DFT results

| crystal | space group | system | theory | remark | result |
|---|---|---|---|---|---|
| amorphous 2:1:1 indium-gallium-zinc oxide | - | Ga atom (bonded to 4 O; 2.33 Å from the defect) at interstitial H (charge -1; as a hydroxyl; nearest metals Ga at 2.3 Å, Zn at 2.5 Å, In at 2.7 Å, In at 2.8 Å and Zn at 2.8 Å) | HSE06 on r2SCAN geometries | such values missed their lab check; a learned potential made the glass; it may ionize in a larger cell; metals trap two of the electrons, and in HSE06 such forms are almost never as stable as charge +1; includes a lasting rearrangement of the glass | ⁷¹Ga quadrupole coupling constant (C_Q) 23.5 MHz |
| clean (110) surface of RuO2 | - | reaction HfCl4 → HfCl3* + Cl* (dissociative adsorption), 1.18 nm² cell | RPBE//r2SCAN+rVV10 | r2SCAN+rVV10 missed its lab check on barriers; a higher saddle may lie on the way; its electronic state is in doubt; r2SCAN+rVV10's magnetism here may be an artefact | E_a from the adsorbed state 0.17 eV; apparent barrier referenced to separated reactants -0.92 eV; reverse reaction barrier 0.05 eV |
| sinoite (Si2N2O) | - | Ni_Si defect, in its lowest form at each charge | r2SCAN meta-GGA | the spin is unsure; not checked against measurements | acceptor ionization energy (0/−1) 0.83 eV; pressure coefficient of ε(0/-1) − E_V 20 meV/GPa; pressure derivative of the (0/-1) level depth below the conduction-band minimum 46 meV/GPa |
| gas-phase reaction Pt(MeCp)Me3 + HF → Pt(MeCp)Me2F + CH4 | - | - | transition-state theory on ωB97M-V//PBE0-D3(BJ) | not checked against measurements; the barrier from the reactants' complex may be much higher | common logarithm of the pseudo-unimolecular rate constant in s⁻¹ at 200 °C with the co-reactant at 100 Pa -14.2; common logarithm of the pseudo-unimolecular rate constant in s⁻¹ at 300 °C with the co-reactant at 100 Pa -11.3; common logarithm of the pseudo-unimolecular rate constant in s⁻¹ at 400 °C with the co-reactant at 100 Pa -9.1 |
| gas-phase reaction GeCl(NH2)3 → Ge(NH2)3 + Cl | - | - | a collision-limit estimate on ωB97M-V//PBE0-D3(BJ) | not checked against measurements | log10 of an upper bound on the high-pressure rate constant in s⁻¹ at 200 °C -28.9; log10 of an upper bound on the high-pressure rate constant in s⁻¹ at 300 °C -20.9; log10 of an upper bound on the high-pressure rate constant in s⁻¹ at 400 °C -15.3 |
| Cu solute atom at the [1-10]-axis Σ11 symmetric tilt CSL boundary on the (113) plane of fcc Ir | - | one solute atom per 0.86 nm² | GGA-PBEsol | only its sign in r2SCAN was checked against measurements | Rice-Wang embrittlement energy per solute atom, signed negative for embrittlers and positive for cohesion enhancers, solute at its lowest-energy site on either fracture surface -0.75 eV |
| the gas-phase dissociative ionization e⁻ + NbFCl3 → NbFCl2 + Cl⁺ + 2 e⁻ | - | - | CCSD(T)//ωB97X-D3(BJ) | not checked against measurements | thermodynamic energy threshold E_thr at 0 K 16.92 eV |
| gaseous Rh(OH) | - | name: hydroxorhodium | ωB97M-V without VV10//ωB97X-D3(BJ) | - | μ_tot 3.53 D |
| monoclinic HfO2 | P21/c | B_i defect, net spin 0 μB at charge +3 and 1 μB at charge +2, in a metastable form at charge +3 | HISS | one charge is never the lowest (negative U); the host also self-traps holes; such barriers missed their lab check, and real ones can be far lower | classical barrier for hole capture at charge state +2 (configuration-coordinate diagram) 1.01 eV |
| SiBCN (amorphous, 8 at% H, model formula Si28B24N54C8H10) | - | reaction Si-N + HF → Si-F + H-N of one molecule with one Si-N bond, at one 1.74 Å bond picked as typical, with the attacked Si bonded to 4 N, and the leaving N to 1 B and 2 Si at angles of 116° and 121° to the bond | r2SCAN+rVV10 | the glass is a bond-switching model; other bonds change too; this glass's gap and easiest reactions may be those of defects | ZPE correction to the energy of the unreacted molecule next to the bond (relative to the free gas and bare glass) 0.06 eV |
| AlP | F-43m | Sb on P's site at the intrinsic stacking fault on (111), charge 0, relative to its site in the bulk | HSE06 on r2SCAN geometries (VASP) | not checked against measurements | site energy at 0.4 Å from the fault center toward the anion face (hexagonal stacking) -0.018 eV; E_seg (hexagonal stacking, 2.8 Å from the fault midplane toward the cation face) -0.013 eV |
| Si dangling bond with three Si back-bonds in the near-interface region of Si(001) covered by Al2O3 | - | 0.5 Å into the Si from interface 2, the lower (001) face of Si against Al2O3, total charge 0, reaction: Si• + HF → Si-F + H | HSE06 hybrid DFT | one path at one site in one model; the released atom ends up bonded, not free; an end point may not be fully relaxed; the path dips below its start; not checked against measurements | E_IS relative to neutral DB + HF(g) -0.24 eV |